DFT results

Within PBE0-D3(BJ)/SMD//B3LYP-D4, the aqueous cleavage of the Si-O bond of Si(OSiH3)2(CH3)-OSiH3 (a cluster model of a low-k organosilicate) by HF with HCl (3 further explicit waters, etchant at 1 mol/L, its parts already together, associative path) (remark: this method missed its lab check; in ωB97M-V/SMD it lies below a neighboring minimum, so is no barrier from that side) is found to have a Gibbs energy of the second transition state relative to the separated reactants (Si-O breaks, 25 °C) of 62.4 kJ/mol.
Within RPBE on r2SCAN+rVV10 geometries, a KNbO3(001) thin-film capacitor (polar tetragonal P4mm phase) with TiC(001) electrodes at zero bias (short circuit) (17 cation planes thick, ending in NbO2, rock-salt TiC strained to fit the film, abrupt single-domain model) (remark: not checked against measurements; the electrode is strained by up to 8.1%; sensitive to the k-mesh; carriers spilled into the film in r2SCAN+rVV10, so barriers and fields reflect a pinned band edge, not the interface) is found to have an out-of-plane electric field in the film (negative if it opposes the polarization) of -1.0 MV/cm.
Within ωB97M-V//ωB97X-D3(BJ), the splitting of NbS(g) into atomic niobium and atomic sulfur (remark: not checked against measurements) is found to have a bond dissociation energy at 0 K of 5.17 eV.
Within r2SCAN-D4//ωB97X-D3(BJ), the gas-phase dissociative electron attachment e⁻ + AlMe2(OMe) → AlMe2⁻ + OCH3 (remark: not checked against measurements) is found to have a thermochemical threshold energy at 0 K of 4.00 eV.
Within RPBE//rev-vdW-DF2, Ti(CH3CH(CH3)O)(CH3C(CH3)O) adsorbed on Si-terminated C54-TiSi2(111) (remark: the same calculation in rev-vdW-DF2 missed its lab check) is found to have a formation energy (against Ti(s), CH4(g), H2O(g) and H2(g)) of 3.61 eV.
Within harmonic transition-state theory on optB88-vdW//rev-vdW-DF2, the reaction BH3* → BH2* + H* on Ir(111) precovered with 7.8 F per nm² (1.03 nm² cell) (remark: the same calculation in rev-vdW-DF2 missed its lab check on clean surfaces' barriers; no saddle was found on the path) is found to have a log10 of the forward rate constant in s⁻¹ (200 °C) of 10.6, a log10 of the forward rate constant in s⁻¹ (300 °C) of 11.2, a log10 of the forward rate constant in s⁻¹ (400 °C) of 11.6 and a log10 of the backward rate constant in s⁻¹ (300 °C, per site at unit coverages) of 12.1.
Within r2SCAN on HSE06 geometries, a Cu atom occupying a Hf lattice site in baddeleyite-type HfO2 (charge -1, spin 1, about C1 symmetry, nucleus: O with 1 Cu at 2.12 Å and 3 Hf at 2.13 to 2.23 Å, 2.12 Å from the atom with the most spin) (remark: the ground state is unsure; in a test radical the isotropic part was over 25% off the all-electron value) is found to have an isotropic ¹⁷O hyperfine coupling a of -23.8 MHz and an axial ¹⁷O hyperfine coupling b (A∥ = a + 2b) of -9.14 MHz.
Nb in an interstitial position in Si-I (charge 0, spin 1/2, about C3v symmetry, nucleus: Si with 4 Si at 2.33 to 2.35 Å, 4.53 Å from the atom with the most spin, mean of 3 alike) was studied in hybrid DFT (HSE06) (remark: sensitive to the k-mesh), where its net spin on the atom (in its Voronoi cell) equals 0.004 electrons, its net s spin on the atom (in its PAW sphere) equals 0.001 electrons and its net p spin on the atom (in its PAW sphere) equals 0.001 electrons.
Within CCSD(T)//PBE0-D3(BJ), the gas-phase reaction NiCp2 → NiCp + Cp (remark: not checked against measurements) is found to have a reaction enthalpy at 298 K of 372.3 kJ/mol.
gaseous Mn(OH) (name: hydroxomanganese) was studied in ωB97X-D3(BJ), where its harmonic wavenumber (mode 1 of 3 in ascending order) equals 238 cm-1, its harmonic wavenumber (mode 2 of 3 in ascending order) equals 664 cm-1 and its harmonic wavenumber (mode 3 of 3 in ascending order) equals 3984 cm-1.
Within HSE06 on r2SCAN+rVV10 geometries, an antiparallel SnS2/GaS heterobilayer with AbbA BaC stacking (SnS2 on top) (site order bottom to top, uppercase = anion, coherently strained layers) (remark: not checked against measurements) is found to have a computed band gap of 1.77 eV.
Within scalar-relativistic r2SCAN, a neutral Cl atom interacting with a neutral Co atom in vacuum (lowest electronic state found, classical scattering, repulsive part of the potential, Co projectile on a stationary Cl target, lab-frame energy) (remark: not checked against measurements) is found to have a nuclear stopping cross section (at 266 eV) of 364 eV Å², a nuclear stopping cross section (at 799 eV) of 662 eV Å², a nuclear stopping cross section (at 2662 eV) of 1170 eV Å² and a nuclear stopping cross section (at 7987 eV) of 1650 eV Å².
Within ωB97M-V//r2SCAN+rVV10, HNMe2 adsorbed on hydroxylated β-Ga2O3(010), with 5.8 terminal OH and 5.8 bridging OH per nm² (coverage 0.73 per nm², intact) (remark: not checked against measurements) is found to have an adsorption energy (negative if bound) of -1.31 eV.
Within DFT (r2SCAN), Rh in Fm-3m (sheared along [001] on (110), cell otherwise free to relax) is found to have a shear modulus (at small strain) of 198 GPa.
polar orthorhombic (Pca21) HfO2 with Gd on 6.25% of the cation sites and compensating vacancies on 1.56% of the O sites ((001) film at +2% biaxial strain, one quasi-random Hf30Gd2O63 cell, single domain, axis 1 the long one and 3 along the polarization as counted from fluorite) was studied in r2SCAN+rVV10 (remark: not checked against measurements), where its piezoelectric constant e33 equals -2.04 C/m², its piezoelectric constant e31 equals -2.82 C/m², its piezoelectric constant e32 equals -1.80 C/m², its piezoelectric constant e15 equals -0.56 C/m² and its piezoelectric constant e24 equals 0.40 C/m².
The reaction Si-O + H2O → Si-OH + H-O of one molecule with one Si-O bond in glassy Hf2Si2O5N2 (minimum over the sampled bonds of this type) was studied in rev-vdW-DF2 on r2SCAN+rVV10 geometries (remark: barely checked against measurements; a learned potential made the glass; probably about 0.2 eV too low, to judge by coupled cluster on molecules; the search is unsure in glasses with a metal; the attacked bond doesn't fully break), where its transition-state energy (relative to the free gas and the empty glass) equals -0.08 eV.
pseudomorphic Ir on Nb(100) was studied in RPBE (remark: the same calculation in r2SCAN+rVV10 missed its lab check on wetting), where its energy per atom to add monolayer 1 from the unstrained bulk metal (negative if it wets) equals -1.09 eV, its energy per atom to add monolayer 2 from the unstrained bulk metal equals 0.92 eV, its energy per atom to add monolayer 3 from the unstrained bulk metal equals 0.41 eV, its change in surface energy from the first monolayer, against the bulk metal equals -1.58 J/m², its binding energy per atom of the first monolayer against free atoms (positive if bound) equals 7.62 eV and its energy per atom to bury the first monolayer under the substrate's top layer equals 0.38 eV.
Be and Si co-doped wurtzite AlN (8.33% and 8.33% of cation sites, respectively) (unstressed, disorder represented by a single Al40Be4Si4N48 quasirandom cell) was studied in r2SCAN+rVV10, where its density equals 3.270 g/cm³, its effective polar phonon frequency (perpendicular to c) equals 668 cm-1 and its effective polar phonon frequency (along c) equals 611 cm-1.
An In atom (bonded to 6 O; 3.48 Å from the defect) at an O vacancy (charge +2; the missing O was bonded to 4 In; nearest metals In at 2.4 Å, In at 2.4 Å, In at 2.5 Å, In at 2.7 Å and Zn at 3.0 Å) in a-InZnO (In:Zn = 1:2) was studied in LAK on r2SCAN geometries (remark: such values missed their lab check, which had only other elements; a learned potential made the glass; the structure isn't a minimum in HSE06), where its quadrupole coupling C_Q of ¹¹⁵In equals 238 MHz.
gaseous Ta(O)Me3⁻ (doublet, anion of: trimethyloxotantalum) was studied in ωB97X-D3(BJ), where its Ta-O distance equals 1.753 Å, its shortest Ta-C distance (center to ligand) equals 2.235 Å, its longest Ta-C distance (center to ligand) equals 2.250 Å, its smallest C-Ta-C angle equals 86 degrees, its largest C-Ta-C angle equals 121 degrees and its smallest C-Ta-O angle equals 107 degrees.
N hopping between interstitial positions in Cu in Fm-3m (p(N2) = 1 bar, dilute-solution approximation, compound formation neglected) was studied in PBEsol + harmonic transition-state theory on rescaled r2SCAN geometries and vibrations (remark: the same calculation in r2SCAN missed its lab check on diffusivities), where its log10 of the permeability in atoms/(m s) (100 °C) equals -21.8, its log10 of the permeability in atoms/(m s) (400 °C) equals -3.7 and its log10 of the permeability in atoms/(m s) (800 °C) equals 4.8.
An O atom (bonded to 4 In; 3.38 Å from the defect) at interstitial H (charge -1; as H on metal; nearest metals In at 1.8 Å, In at 2.2 Å, In at 2.5 Å, In at 3.0 Å and In at 3.1 Å) in a-InGaO (In:Ga = 3:1) was studied in DFT (r2SCAN) (remark: not checked against measurements; a learned potential made the glass; usually not the lowest form at this charge; without the cell's charged background, about 0.2 eV higher per unit of positive charge; with the core hole its sign may differ), where its initial-state O 1s binding-energy shift (relative to its element's mean in the defect-free film) equals 0.40 eV and its initial-state O 1s binding-energy shift (relative to the same atom without the defect) equals -0.01 eV.
Within RPBE, In2IrLi in Fm-3m (remark: not checked against measurements) is found to have a squared Drude plasma energy of 43.9 eV².
the gas-phase reaction SiMe(OMe)3 + NH3 → Si(NH2)(OMe)3 + CH4 was studied in r2SCAN-D4//PBE0-D3(BJ), where its reaction enthalpy at 298 K equals -66.1 kJ/mol.